{"formula": "Ba2LaTaO6", "sg": "R-3", "case": "ε_[1-100] = +0.8%, uniaxial", "xc": "hybrid DFT (HSE06)", "remark": "without LO-TO splitting", "top optical phonon [cm-1]": 792}